Calculated properties

Formula & Symmetry & Method & Result \\
\hline
orthorhombic Na$_{2}$BiAcF$_{8}$ & Pmmm, No. 47 & DFT (r2SCAN) & average QTAIM atomic volume of Na 8.6 Å^3; average QTAIM atomic volume of Bi 16.6 Å^3; average QTAIM atomic volume of Ac 21.0 Å^3; average QTAIM atomic volume of F 15.7 Å^3 \\
LaCo12B6 & R-3m & DFT (r2SCAN) & average QTAIM atomic volume of La 19.1 Å^3; average QTAIM atomic volume of Co 10.3 Å^3; average QTAIM atomic volume of B 7.9 Å^3 \\
tetragonal MnFe$_{4}$IrSi$_{2}$ & P$\bar{4}$m2, No. 115 & DFT (r2SCAN) & average QTAIM atomic volume of Mn 10.8 Å^3; average QTAIM atomic volume of Fe 10.5 Å^3; average QTAIM atomic volume of Ir 18.2 Å^3; average QTAIM atomic volume of Si 11.8 Å^3 \\
Ca2SnS4 & Cmmm & r²SCAN+rVV10 & average QTAIM atomic volume of Ca 13.2 Å^3; average QTAIM atomic volume of Sn 15.0 Å^3; average QTAIM atomic volume of S 32.6 Å^3 \\
orthorhombic Sr$_{2}$Pd$_{3}$Sn$_{4}$ & Fmmm, No. 69 & DFT (r2SCAN) & average QTAIM atomic volume of Sr 19.7 Å^3; average QTAIM atomic volume of Pd 22.3 Å^3; average QTAIM atomic volume of Sn 27.7 Å^3 \\
orthorhombic HoPdAs & Pnma, No. 62 & DFT (r2SCAN) & average QTAIM atomic volume of Ho 15.6 Å^3; average QTAIM atomic volume of Pd 19.3 Å^3; average QTAIM atomic volume of As 21.8 Å^3 \\
monoclinic TlPrP$_{2}$Se$_{6}$ & P2$_{1}$/c, No. 14 & r²SCAN+rVV10 & average QTAIM atomic volume of Tl 30.3 Å^3; average QTAIM atomic volume of Pr 20.8 Å^3; average QTAIM atomic volume of P 14.6 Å^3; average QTAIM atomic volume of Se 30.9 Å^3 \\
rhombohedral Zn$_{2}$GaSbO$_{6}$ & R3, No. 146 & DFT (r2SCAN) & average QTAIM atomic volume of Zn 9.1 Å^3; average QTAIM atomic volume of Ga 7.1 Å^3; average QTAIM atomic volume of Sb 8.9 Å^3; average QTAIM atomic volume of O 11.7 Å^3 \\
tetragonal Cr$_{2}$CoRh & I4/mmm, No. 139 & DFT (r2SCAN) & average QTAIM atomic volume of Cr 10.9 Å^3; average QTAIM atomic volume of Co 12.5 Å^3; average QTAIM atomic volume of Rh 17.3 Å^3 \\
orthorhombic Zr$_{2}$NbGe$_{6}$ & C222, No. 21 & DFT (r2SCAN) & average QTAIM atomic volume of Zr 14.2 Å^3; average QTAIM atomic volume of Nb 15.6 Å^3; average QTAIM atomic volume of Ge 18.8 Å^3 \\
tetragonal Hf$_{3}$Pt$_{5}$ & P4/mmm, No. 123 & DFT (r2SCAN) & average QTAIM atomic volume of Hf 12.1 Å^3; average QTAIM atomic volume of Pt 20.6 Å^3 \\
La2Au4Zn3In & P-4m2 & DFT (r2SCAN) & average QTAIM atomic volume of La 23.0 Å^3; average QTAIM atomic volume of Au 26.0 Å^3; average QTAIM atomic volume of Zn 15.0 Å^3; average QTAIM atomic volume of In 20.4 Å^3 \\
K3ReF8 & P63mc & DFT (r2SCAN) & average QTAIM atomic volume of K 19.1 Å^3; average QTAIM atomic volume of Re 10.1 Å^3; average QTAIM atomic volume of F 14.6 Å^3 \\
Ba2LaBiO6 & P21/c & DFT (r2SCAN) & average QTAIM atomic volume of Ba 24.3 Å^3; average QTAIM atomic volume of La 17.8 Å^3; average QTAIM atomic volume of Bi 12.4 Å^3; average QTAIM atomic volume of O 15.3 Å^3 \\
TiFe3Rh4 & P4/mmm & DFT (r2SCAN) & average QTAIM atomic volume of Ti 8.9 Å^3; average QTAIM atomic volume of Fe 10.6 Å^3; average QTAIM atomic volume of Rh 17.2 Å^3 \\
hexagonal Th$_{7}$Rh$_{3}$ & P6$_{3}$mc, No. 186 & DFT (r2SCAN) & average QTAIM atomic volume of Th 27.8 Å^3; average QTAIM atomic volume of Rh 26.0 Å^3 \\
rhombohedral Fr$_{2}$AgGa$_{3}$F$_{12}$ & R$\bar{3}$m, No. 166 & DFT (r2SCAN) & average QTAIM atomic volume of Fr 40.3 Å^3; average QTAIM atomic volume of Ag 19.8 Å^3; average QTAIM atomic volume of Ga 6.4 Å^3; average QTAIM atomic volume of F 14.4 Å^3 \\
orthorhombic Pd$_{6}$CuIn$_{5}$ & Immm, No. 71 & DFT (r2SCAN) & average QTAIM atomic volume of Pd 18.1 Å^3; average QTAIM atomic volume of Cu 12.8 Å^3; average QTAIM atomic volume of In 15.9 Å^3 \\
tetragonal Mg$_{2}$PdAg & P4/mmm, No. 123 & DFT (r2SCAN) & average QTAIM atomic volume of Mg 5.9 Å^3; average QTAIM atomic volume of Pd 28.0 Å^3; average QTAIM atomic volume of Ag 27.8 Å^3 \\
monoclinic La$_{2}$AgAl$_{2}$ & C2/m, No. 12 & DFT (r2SCAN) & average QTAIM atomic volume of La 25.3 Å^3; average QTAIM atomic volume of Ag 29.0 Å^3; average QTAIM atomic volume of Al 23.2 Å^3 \\
triclinic C$_{12}$H$_{11}$HgI$_{2}$N$_{9}$O & P$\bar{1}$, No. 2 & r²SCAN+rVV10 & average QTAIM atomic volume of Hg 25.6 Å^3; average QTAIM atomic volume of C 9.2 Å^3; average QTAIM atomic volume of O 21.5 Å^3; average QTAIM atomic volume of N 13.0 Å^3; average QTAIM atomic volume of H 5.7 Å^3; average QTAIM atomic volume of I 51.1 Å^3 \\
monoclinic C$_{12}$H$_{10}$Cl$_{2}$N$_{2}$S$_{2}$ & Cc, No. 9 & r²SCAN+rVV10 & average QTAIM atomic volume of C 10.2 Å^3; average QTAIM atomic volume of H 5.3 Å^3; average QTAIM atomic volume of N 16.0 Å^3; average QTAIM atomic volume of S 25.3 Å^3; average QTAIM atomic volume of Cl 29.5 Å^3 \\
monoclinic Cs$_{2}$GeSe$_{2}$S & C2/m, No. 12 & r²SCAN+rVV10 & average QTAIM atomic volume of Cs 39.7 Å^3; average QTAIM atomic volume of Ge 14.9 Å^3; average QTAIM atomic volume of Se 43.5 Å^3; average QTAIM atomic volume of S 34.0 Å^3 \\
hexagonal Ce$_{3}$MgAlS$_{7}$ & P6$_{3}$, No. 173 & DFT (r2SCAN) & average QTAIM atomic volume of Ce 20.2 Å^3; average QTAIM atomic volume of Mg 5.4 Å^3; average QTAIM atomic volume of Al 5.0 Å^3; average QTAIM atomic volume of S 28.7 Å^3 \\
monoclinic HfNi$_{3}$P$_{2}$ & C2/m, No. 12 & DFT (r2SCAN) & average QTAIM atomic volume of Hf 12.9 Å^3; average QTAIM atomic volume of Ni 10.6 Å^3; average QTAIM atomic volume of P 14.8 Å^3 \\
monoclinic RbNa$_{3}$WO$_{5}$ & C2/m, No. 12 & DFT (r2SCAN) & average QTAIM atomic volume of Rb 23.9 Å^3; average QTAIM atomic volume of Na 8.7 Å^3; average QTAIM atomic volume of W 10.4 Å^3; average QTAIM atomic volume of O 17.9 Å^3 \\
rhombohedral KNaAl$_{2}$H$_{8}$ & R$\bar{3}$m, No. 166 & DFT (r2SCAN) & average QTAIM atomic volume of K 22.1 Å^3; average QTAIM atomic volume of Na 9.7 Å^3; average QTAIM atomic volume of Al 6.0 Å^3; average QTAIM atomic volume of H 14.9 Å^3 \\
rhombohedral C$_{18}$H$_{6}$Ca$_{3}$O$_{12}$ & R$\bar{3}$, No. 148 & r²SCAN+rVV10 & average QTAIM atomic volume of Ca 12.1 Å^3; average QTAIM atomic volume of H 6.3 Å^3; average QTAIM atomic volume of C 8.6 Å^3; average QTAIM atomic volume of O 17.4 Å^3 \\
orthorhombic Li$_{2}$PtH$_{2}$ & Immm, No. 71 & DFT (r2SCAN) & average QTAIM atomic volume of Li 3.3 Å^3; average QTAIM atomic volume of Pt 24.3 Å^3; average QTAIM atomic volume of H 9.1 Å^3 \\
Cu3SeI & P1 & r²SCAN+rVV10 & average QTAIM atomic volume of Cu 13.2 Å^3; average QTAIM atomic volume of Se 24.9 Å^3; average QTAIM atomic volume of I 37.8 Å^3 \\
monoclinic Pt$_{2}$GeSi$_{2}$ & P2$_{1}$/m, No. 11 & DFT (r2SCAN) & average QTAIM atomic volume of Pt 22.2 Å^3; average QTAIM atomic volume of Ge 14.3 Å^3; average QTAIM atomic volume of Si 13.4 Å^3 \\
CaCuGe3 & P2/m & DFT (r2SCAN) & average QTAIM atomic volume of Ca 13.8 Å^3; average QTAIM atomic volume of Cu 15.6 Å^3; average QTAIM atomic volume of Ge 22.2 Å^3 \\